{"compound": "pristine surface of amorphous Al2O3", "system": "Si atom (bonded to 3 C and Cl) of intact adsorbed SiMe3Cl, coverage 0.90 × 10¹⁴ cm⁻²", "method": "r2SCAN on r2SCAN+rVV10 geometries", "remark": "one small patch, and a learned potential made the glass; at best metastable, as a reacted form is lower", "Bader atomic charge q(Si) in the electronic ground state [e]": 2.79, "final-state partial charge on Si from Bader analysis, including the charge of the core hole [e]": 1.83, "core-hole-induced increase in the adsorbate's Bader electron count (overestimates CT)": 0.09}
{"compound": "a shorted capacitor of polar (Pca21) Hf0.5Zr0.5O2 (001) on Ti-ended TiN(111) and under Mo(110)", "system": "8 cation planes thick, ordered alloy, rock-salt TiN and bcc Mo strained to fit the film, abrupt single-domain model, polarization counted from cubic fluorite, at the top electrode", "method": "LDA on r2SCAN+rVV10 geometries", "remark": "the same calculation in r2SCAN+rVV10 missed its lab check; includes any change in the interface's bonding", "electron barrier with polarization pointing away from the electrode minus that with it pointing toward the electrode [eV]": -0.14}
{"compound": "the gas-phase oxidative addition CoCl2 + CH3CH2I → Co(C2H5)Cl2I", "method": "transition-state theory with Eckart tunneling on r2SCAN-D4//ωB97X-D3(BJ)", "remark": "the same calculation in ωB97M-V missed its lab check on rates; needs a change of spin, so may be far slower; may be far slower at low pressure; backside and radical paths weren't searched", "base-10 logarithm of the bimolecular rate constant in cm³/(molecule·s) at 100 °C for the quartet pathway in the high-pressure limit": -16.4, "base-10 logarithm of the bimolecular rate constant in cm³/(molecule·s) at 200 °C for the quartet pathway in the high-pressure limit": -15.6, "base-10 logarithm of the bimolecular rate constant in cm³/(molecule·s) at 300 °C for the quartet pathway in the high-pressure limit": -15.1, "base-10 logarithm of the bimolecular rate constant in cm³/(molecule·s) at 400 °C for the quartet pathway in the high-pressure limit": -14.6}
{"compound": "second intermediate in the aqueous cleavage of the Si-O bond of SiF-O at a bridgehead of the cage Si(OSiH2O)3SiH (a cluster model of SiO2) by HF with H3O⁺", "system": "3 further explicit waters, etchant at 1 mol/L, its parts already together, associative path; at this point: adduct", "method": "B3LYP-D4/C-PCM", "Si-O bond distance (bond to the leaving group) [Å]": 2.006}
{"compound": "amorphous In-Ga oxide (In:Ga = 2:1)", "system": "H on metal at an O vacancy holding two H (charge 0)", "method": "LAK on r2SCAN geometries", "remark": "such values missed their lab check, which had only other elements; a learned potential made the glass; some sites aren't minima in HSE06; some sites include a lasting rearrangement of the glass", "magnitude of the ²H NQCC C_Q, 16-site average [MHz]": 0.061, "smallest ²H NMR quadrupolar coupling magnitude C_Q in a set of 16 sites [MHz]": 0.031, "largest ²H NMR quadrupolar coupling magnitude C_Q in a set of 16 sites [MHz]": 0.093, "1σ scatter of absolute ²H C_Q values over 16 sites [MHz]": 0.020, "mean ²H abs(C_Q), 5 sites bonded to 2 In [MHz]": 0.044, "average of abs(C_Q) for hydrogen-2 over the 8 sites where it is bound to 1 In and 1 Ga [MHz]": 0.073}
{"compound": "amorphous InGaZnO_x (In/Ga/Zn molar ratio 5/1/6)", "system": "O atom (bonded to 1 In and 3 Zn; 3.11 Å from the defect) at an O vacancy (charge +2; the missing O was bonded to 1 In, 1 Ga and 2 Zn; nearest metals Zn at 1.9 Å, Zn at 2.2 Å, Ga at 2.4 Å, In at 2.6 Å and Zn at 3.1 Å)", "method": "LAK on r2SCAN geometries", "remark": "such values missed their lab check; a learned potential made the glass", "electric quadrupole coupling constant C_Q of the O-17 nucleus [MHz]": -2.66}
{"compound": "amorphous GaZnO_x (Ga/Zn = 2/1)", "system": "O atom (bonded to 1 Ga and 2 Zn; 2.39 Å from the defect) at interstitial H (charge -1; as H on metal; nearest metals Ga at 1.7 Å, Ga at 1.8 Å, Zn at 2.7 Å, Zn at 3.0 Å and Ga at 3.1 Å)", "method": "DFT (r2SCAN)", "remark": "such values missed their lab check; a learned potential made the glass; usually not the lowest form at this charge", "electric quadrupole coupling constant C_Q of the O-17 nucleus [MHz]": 4.26, "EFG tensor asymmetry": 0.50}
{"compound": "Nb in place of one Mo atom in the top plane of the Mo(100) surface", "method": "rev-vdW-DF2", "remark": "a whole plane shifted sideways, so it may depend on the slab's size", "vertical position of Nb above the clean surface's outermost atoms [Å]": 0.11, "distance of Nb from the ideal lattice position [Å]": 0.31, "nearest-neighbor Nb–Mo distance [Å]": 2.58, "Nb Bader charge [e]": 0.39, "maximum host-atom displacement [Å]": 0.33}
{"compound": "zinc-blende ZnSe", "space_group": "F-43m", "system": "vacancy of Se, net spin 1 μB at charge +1 and 0 μB at charge 0", "method": "DD-r2SCAN", "remark": "one charge is never the lowest (negative U); one vibration describes it poorly; such values missed their lab check", "effective phonon energy at charge +1, +1/0 configuration coordinate [meV]": 8, "S (q = 0, from the q = +1 geometry)": 100, "effective phonon energy at charge 0, +1/0 configuration coordinate [meV]": 13, "PL FWHM (0 K, electron capture, initial charge +1) [eV]": 0.19}
{"compound": "all-amorphous HfO2-on-In3GaZn2O8 stack", "system": "N on O's site with added H (charge 0; 0.9 Å into the amorphous In3GaZn2O8 from the interface; nearest its centre are H at 0.5 Å, N at 0.5 Å and Ga at 2.0 Å) in a stack", "method": "PBEsol on HSE06 geometries", "remark": "atoms' shifts narrowly missed their lab check; one small model of the interface", "initial-state O 1s XPS shift produced by the defect at a single atomic site 3.0 Å from its center [eV]": -0.07, "initial-state O 1s XPS shift produced by the defect at a single atomic site 3.1 Å from its center [eV]": 0.01, "initial-state Hf 4f XPS shift produced by the defect at a single atomic site 3.2 Å from its center [eV]": -0.01, "initial-state O 1s XPS shift produced by the defect at a single atomic site 3.3 Å from its center [eV]": -0.01, "change in O 1s binding energy on introducing the defect (initial-state model, 2-atom average at 3.4 Å from the defect centre) [eV]": -0.01, "initial-state In 3d XPS shift produced by the defect at a single atomic site 3.4 Å from its center [eV]": 0.02}
{"compound": "amorphous InGaZnO_x (In/Ga/Zn molar ratio 1/2/1)", "system": "Ga atom (bonded to 4 O; 3.53 Å from the defect) at an O vacancy holding one H (charge -1; as H on metal; the missing O was bonded to 2 In and 1 Ga; nearest metals Zn at 1.6 Å, Ga at 1.7 Å, In at 2.3 Å, In at 2.5 Å and In at 3.7 Å)", "method": "DFT (r2SCAN)", "remark": "not checked against measurements; a learned potential made the glass; metals trap two of the electrons, and in HSE06 such forms are almost never as stable as charge +1; without the cell's charged background, about 0.2 eV higher per unit of positive charge; with the core hole its sign may differ", "Ga 1s binding energy shift in the initial-state approximation, relative to the Ga mean in the pristine film [eV]": 0.13, "Ga 1s binding energy shift in the initial-state approximation, relative to the same atom without the defect [eV]": 0.14}
{"compound": "the reaction SiH4* → SiH3* + H* on Co/Si-terminated CoSi(100) precovered with 3.2 Me-amd per nm²", "system": "1.56 nm² cell, Me-amd: N,N'-dimethylacetamidinate", "method": "RPBE//rev-vdW-DF2", "remark": "not checked against measurements; it may split as it lands; the layer rearranges into a lower form than its reference; the layer has a lower arrangement that the search missed", "reaction energy for separately adsorbed reactants and products [eV]": -0.23}